DFT results

## rhombohedral Mo₂Ti₃ [R3̄m, No. 166], +2% biaxial strain in (0001), no Poisson relaxation
optB88-vdW results
density of states within about 0.2 eV of the Fermi energy: 1.346 states/eV per atom
strain energy: 13.68 meV atom⁻¹
average of the two in-plane principal stresses (tension taken as positive): 6.681 GPa

## trigonal CMoNbSn [P3̄m1, No. 164]
PBEsol results
density of states within about 0.2 eV of the Fermi energy: 0.555 states/eV per atom
Hill shear modulus: 79.12 GPa
aggregate Young's modulus Y (VRH): 208.2 GPa
elastic stiffness constant C11: 282.1 GPa
elastic stiffness constant C12: 133.1 GPa
elastic stiffness constant C13: 141.5 GPa

## LaYCo [Immm], -0.8% uniaxial strain along [100]
r2SCAN+rVV10 results
density of states within about 0.2 eV of the Fermi energy: 0.808 states/eV per atom
strain energy: 0.371 meV atom⁻¹
uniaxial stress (tension positive): -0.625 GPa

## marcasite-type NiSb₂
HSE06 results
density of states within about 0.2 eV of the Fermi energy: 0.344 states/eV per atom

## hexagonal AlCuZr [P6₃/mmc, No. 194], constrained to the TiCuAl lattice
LDA results
density of states within about 0.2 eV of the Fermi energy: 0.651 states/eV per atom

## orthorhombic Cu₅Pd₃ [Cmmm, No. 65], +2.4% [001] uniaxial strain
SCAN+rVV10 results
density of states within about 0.2 eV of the Fermi energy: 0.369 states/eV per atom

## orthorhombic Ag₂In [Cmcm, No. 63]
r2SCAN+rVV10 results
density of states within about 0.2 eV of the Fermi energy: 0.260 states/eV per atom

## Ta2NbPt [P4/mmm]
r2SCAN+SOC results
density of states within about 0.2 eV of the Fermi energy: 0.833 states/eV per atom
average band velocity magnitude at E_F: 3.241 10⁵ m/s